Simulation summary

Mn<sub>3</sub>Fe<sub>2</sub>Si<sub>3</sub> [P6<sub>3</sub>/mcm, No. 193] (elements: metals) was studied in r2SCAN meta-GGA, where its minimum anti-site pair energy equals 0.32 eV.
Zr<sub>2</sub>Ni<sub>2</sub>Cu<sub>5</sub> [C2/m, No. 12] was studied in r2SCAN, quasi-harmonic to first order, where its α<sub>V</sub>/3 at 300 K (r2SCAN) equals 11.6 ppm/K, its r2SCAN average linear TEC in the range 300–1000 K equals 12.2 ppm/K, its r2SCAN Grüneisen parameter γ at 300 K equals 1.89 and its constant-volume thermal pressure coefficient at 300 K from the r2SCAN functional equals 5.55 MPa/K.
The point defect He<sub>i</sub> in La<sub>2</sub>CeYTi<sub>2</sub>O<sub>10</sub> [Pm, No. 6] was studied in r2SCAN meta-GGA, where its interstitial helium binding energy equals -0.50 eV, its relaxation volume of one He interstitial equals 3.6 Å³ and its difference in total cell magnetic moment (with minus without one interstitial He atom) equals 0.00 Bohr magnetons.
Within r2SCAN meta-GGA, BiOTe<sub>2</sub> [C2, No. 5] is found to have an E<sub>f</sub> of -0.53 eV per atom.
Within r2SCAN+rVV10, Mg2Sc2Ti5O2N7 [I4/mmm] is found to have a magnetic moment per atom of 0.00 Bohr magnetons per atom.
LuAu<sub>3</sub>O<sub>6</sub> [P3<sub>1</sub>21, No. 152] was studied in DD-r2SCANH with spin-orbit coupling, where its DD-r2SCANH minimum direct gap minus fundamental gap equals 0.02 eV.
Sc2TaPd9 [P4/mmm] was studied in r2SCAN meta-GGA, where its density equals 10.97 g/cm^3, its formation energy ΔE<sub>cp</sub> relative to the most competing phases equals -10 meV atom⁻¹, its cohesive energy (E<sub>coh</sub>) equals 5.18 eV per atom and its density of states at the Fermi level equals 0.15 per eV per atom.
Within r2SCAN meta-GGA, TiTa<sub>4</sub>N<sub>5</sub> [R-3m, No. 166] is found to have an E<sub>f</sub> of -1.45 eV per atom.